Calculations on Cs2HfF4Br2 (space group C2/m) (+3% biaxial strain in the (001) plane) with DFT-r2SCAN yield a calculated Eg (direct) of 5.630 eV.
With PET-OMat-S (machine-learned potential), we obtain for MgAgAlSe₃ (space group Cm, no. 8) (uniaxial strain ∥ [010]: -1%) a volume per atom of 25.8 Å^3/atom.
With DFT (LDA), we obtain for C₂H₅F₆N₂Bi (space group P2₁/c, no. 14) a calculated Eg (direct) of 2.223 eV.
Calculations on Mg₂Zn₂Se₃Te (space group P3m1, no. 156) with DFT-PBEsol yield a bulk modulus of 51 GPa.
Calculations on BeIn₂SiN₄ (space group I4̄2m, no. 121) with DFT-r2SCAN yield a volume per atom of 11.7 Å^3/atom.
With SevenNet-0 (machine-learned potential), we obtain for Al₂AgCu₄ (space group R3m, no. 160) a ΔEf of -0.03 eV per atom.
Calculations on orthorhombic Sb₂Se₃ with DFT-r2SCAN yield a calculated Eg of 1.09 eV. In experiments on it, the band gap is 1.2 eV (300 K).
Calculations on ScAgHfS₄ (space group Imma, no. 74) with PET-MAD-S 1.6 (machine-learned potential) yield a bulk modulus of 73 GPa.